the study of a defect in HSE06 (with r2SCAN's lattice and size correction) run on Zr7O11N2 (P1), vanadium-on-Zr substitution finished: defect's donor level by HSE06, below the conduction-band bottom = 3.84 eV, defect's acceptor level by HSE06, above the valence-band top = 1.42 eV, defect's deepest level by HSE06, from the nearer band edge = 1.42 eV
r²SCAN run on SrLa23Al72 (P-6m2) finished: net magnetic moment = 0.00 μB per atom